Simulation summary

Within GFN1-xTB (tight binding), In3P2As (space group Imm2) is found to have a lowest zone-center optical phonon frequency (negative if imaginary) of 39.72 cm⁻¹.
Within r²SCAN, LuTaN2O (space group No. 26) is found to have a lowest zone-center optical phonon frequency (negative if imaginary) of 75.47 cm⁻¹.